- reaction in which HF, acting with H3PO4, splits the Si–O bond of Si(CH3)2(OH)–OSi(OH)3 (a cluster model of a low-dielectric-constant organosilicate) in water, associative mechanism, 3 additional explicit waters, preformed etchant complex at 1 mol/L: LC-ωPBE-D3(BJ)/SMD//B3LYP-D4 (remark: this method missed its lab check; in ωB97M-V/SMD it lies below a neighboring minimum, so is no barrier from that side) relative free energy of the second transition structure (H transfer) at 25 °C, with the sum of the isolated reactants set to zero 68.9 kJ/mol, Gibbs free energy change from the isolated reactants to the third transition state (coupled Si-O cleavage and H transfer) at 25 °C 71.3 kJ/mol
- molybdenum at the coincidence-lattice interface of copper (111) with the nitrogen-terminated (0001) face of WC-type TaN, A = 0.66 nm² per solute, coincidence lattice of 4:3 surface meshes, azimuthal rotation 30°, TaN strained by -0.6% and -0.6%: PBEsol (remark: the same calculation in r2SCAN missed its lab check; an idealized interface, with no sites tried inside the TaN; the two sides sheared, so it depends on the coverage; the fracture surfaces are metastable) Rice-Wang change in work of separation per solute atom, solute on the Cu fracture surface (negative if embrittling) 2.25 eV
- AlN(10-10), with one OH on each top Al and one H on each top N, band of the antisymmetric C-H stretch of CH3 bonded to Si (6 modes per cell) at the reacting site after the step O-H* + SiMe3(NMe2) → O-SiMe3* + HNMe2, 0.9 nm² cell: rev-vdW-DF2 (remark: the product may have lower forms) ω_harm (intensity-weighted mean) 3000 cm-1
- N migration (inward) at NiAl(100) (Al termination), N areal density 1.5 nm⁻², from the energetically preferred site in the top 2.15 Å to that 2.15–4.3 Å below the surface: RPBE on rescaled rev-vdW-DF2 geometries (remark: not checked against measurements; run without spin, though it may be magnetic) overall ΔE‡ (no ZPE correction) 0.94 eV